Calculated properties

Formula	Symmetry	Method	Calculated Eg^dir [eV]
ordered K1.5Na0.5ZnGe	Pm	DFT (r2SCAN)	0.77